{"compound": "scandium copper antimonide (ScCuSb)", "space_group": "P3m1", "system": "(011̄2) face", "method": "r2SCAN", "surface energy [J/m2]": 1.01}
{"compound": "tantalum gallium germanide (Ta₃GaGe₅)", "space_group": "C2", "system": "(201̄) face", "method": "r2SCAN", "surface energy [J/m2]": 1.66}
{"compound": "lithium copper oxide (LiCuO₂)", "space_group": "P2₁/c", "system": "(111) face", "method": "r2SCAN+U+rVV10", "surface energy [J/m2]": 1.10}
{"compound": "HfZr2O6", "space_group": "Pca21", "system": "(120) surface", "method": "r2SCAN", "surface energy [J/m2]": 1.58}
{"compound": "Hf₃N₆Si₂(0001) surface", "space_group": "R3̄m", "method": "r2SCAN", "surface energy [J/m2]": 0.60}
{"compound": "Y9Co8Al7", "space_group": "Pm", "system": "(101) surface", "method": "r2SCAN", "surface energy [J/m2]": 1.27}
{"compound": "vanadium boride (VB₂)", "space_group": "R3̄m", "system": "(101̄4) face", "method": "r2SCAN", "surface energy [J/m2]": 2.84}
{"compound": "Ba2SiH4", "space_group": "Imm2", "system": "(310) surface", "method": "r2SCAN+rVV10", "surface energy [J/m2]": 0.38}
{"compound": "lead tantalum sulfide (Pb₂TaS₂)", "space_group": "P6₃/mmc", "system": "(0001) face", "method": "vdW-DF3-opt2", "surface energy [J/m2]": 0.39}
{"compound": "bismuth manganese indium oxide (Bi₂Mn₃InO₁₁)", "space_group": "Pn3̄", "system": "(111) face", "method": "r2SCAN", "surface energy [J/m2]": 0.69}
{"compound": "Ti2CuZnSi2", "space_group": "Pmn21", "system": "(103) surface", "method": "r2SCAN", "surface energy [J/m2]": 1.77}
{"compound": "Sr2BeSb2", "space_group": "I-42d", "system": "(001) surface", "method": "r2SCAN+rVV10", "surface energy [J/m2]": 0.69}
{"compound": "LiTa₄Os₅ intermetallic", "space_group": "C2/m", "system": "(510) face", "method": "r2SCAN", "surface energy [J/m2]": 2.86}
{"compound": "ScCu", "space_group": "Cmcm", "system": "(130) surface", "method": "r2SCAN", "surface energy [J/m2]": 1.42}
{"compound": "CN₂Zr₃(101̄2) surface", "space_group": "P6₃/mmc", "method": "r2SCAN", "surface energy [J/m2]": 2.13}
{"compound": "zirconium phosphide (ZrP₂)", "space_group": "P4/nmm", "system": "(001) face", "method": "r2SCAN", "surface energy [J/m2]": 0.87}
{"compound": "hafnium niobium carbide (Hf₅NbC₅)", "space_group": "C2/m", "system": "(201̄) face", "method": "r2SCAN", "surface energy [J/m2]": 1.97}
{"compound": "titanium niobium rhenium boride (TiNb₁₃ReB₃₀)", "space_group": "P6̄m2", "system": "(101̄0) face", "method": "r2SCAN", "surface energy [J/m2]": 2.58}
{"compound": "Ag₇Bi₈Cl₄₈Cs₁₆Ga(311) surface", "space_group": "Fm3̄m", "method": "r2SCAN", "remark": "perhaps lowered by a distortion", "surface energy [J/m2]": 0.23}
{"compound": "Co₅Ir₂ intermetallic", "space_group": "C2/m", "system": "(311̄) face", "method": "r2SCAN", "surface energy [J/m2]": 2.16}
{"compound": "Cu17O18", "space_group": "P-1", "system": "(001) surface", "method": "r2SCAN+U+rVV10", "surface energy [J/m2]": 0.40}
{"compound": "B₄BiIn₃O₁₂(011̄5) surface", "space_group": "R3̄c", "method": "r2SCAN", "surface energy [J/m2]": 1.06}
{"compound": "In8CAs7S31F", "space_group": "P1", "system": "(11-1) surface", "method": "r2SCAN+rVV10", "surface energy [J/m2]": 0.42}
{"compound": "SmPd₂Pb intermetallic", "space_group": "Pmma", "system": "(001) face", "method": "PBEsol", "surface energy [J/m2]": 0.61}
{"compound": "SnGe6", "space_group": "R-3", "system": "(11-20) surface", "method": "r2SCAN+rVV10", "surface energy [J/m2]": 1.14}
{"compound": "AgAl₇BiCu₁₅Ga₈Te₃₂(110) surface", "space_group": "P1", "method": "r2SCAN", "remark": "perhaps lowered by a distortion", "surface energy [J/m2]": 0.31}
{"compound": "nickel silicide (Ni₂₅Si₉)", "space_group": "P3̄", "system": "(0001) face, NSP calculation", "method": "r2SCAN", "surface energy [J/m2]": 2.25}
{"compound": "BaLaAlOsSiO3", "space_group": "P4/nmm", "system": "(001) surface", "method": "r2SCAN", "surface energy [J/m2]": 0.44}
{"compound": "Cl₂La₂O₄Re(100) surface", "space_group": "Cmmm", "method": "r2SCAN+rVV10", "surface energy [J/m2]": 0.41}
{"compound": "NaFePt₂ intermetallic", "space_group": "Pnma", "system": "(001) face", "method": "r2SCAN", "surface energy [J/m2]": 1.05}
{"compound": "TaBe2", "space_group": "Fd-3m", "system": "(111) surface", "method": "r2SCAN", "surface energy [J/m2]": 2.73}
{"compound": "CoNbNiSi₂Ti(130) surface", "space_group": "Pmc2₁", "system": "NSP calculation", "method": "r2SCAN", "surface energy [J/m2]": 2.66}